Simulation summary

[DFT-PBEsol] CoSn2 (I4/mcm, No. 140), Zn replacing Co, 1 of 8 replaced: density of states within about 0.4 eV of the Fermi level = 0.534 states/eV per atom
[MS-B86bl] SnGe6Si (R3, No. 146), neutral missing Sn atom, 32-site supercell: density of states within about 0.4 eV of the Fermi level = 0.256 states/eV per atom
[DFT (r2SCAN)] Ca2Pt4ZnSn3 (C222, No. 21), Cd replacing Sn (4-fold site), 1 of 9 replaced: density of states within about 0.4 eV of the Fermi level = 0.462 states/eV per atom
[DFT (r2SCAN)] MoNbAs3 (C2/m, No. 12): density of states within about 0.4 eV of the Fermi level = 0.446 states/eV per atom
[DFT (r2SCAN)] In2BiO5 (C2/c, No. 15) (remark: doubtful: the cell's symmetry or starting geometry may have kept it from a lower structure): density of states within about 0.4 eV of the Fermi level = 0.254 states/eV per atom
[hybrid DFT (HSE06)] ZrCuGeAs (P4/nmm, No. 129), Ni replacing Cu, 1 of 8 replaced: density of states within about 0.4 eV of the Fermi level = 0.159 states/eV per atom
[DFT-PBEsol] AuCu2In (I-4m2), neutral Au vacancy, 36-atom cell: density of states within about 0.4 eV of the Fermi level = 0.305 states/eV per atom
[r2SCAN-L] Ti2AlC (R3m): density of states within about 0.4 eV of the Fermi level = 0.432 states/eV per atom
[DFT (r2SCAN)] Ir2RhCoAl4 (R-3m, No. 166), Ga replacing Al (next to 6 Al, 3 Co, 4 Ir and 1 Rh), 1 of 16 replaced: density of states within about 0.4 eV of the Fermi level = 0.358 states/eV per atom
[r2SCAN+SOC] HfV3In2C2 (P3m1), Mo substituting for V (site 3 of 3), 1 in 12: density of states within about 0.4 eV of the Fermi level = 0.616 states/eV per atom
[DFT (r2SCAN)] Cu3In7 (Im-3m, No. 229), neutral Cu-on-In antisite (4-fold site), 40-site supercell: density of states within about 0.4 eV of the Fermi level = 0.361 states/eV per atom
[HSE06+D3(BJ)] HfMo2S6 (P-31m, No. 162): density of states within about 0.4 eV of the Fermi level = 0.365 states/eV per atom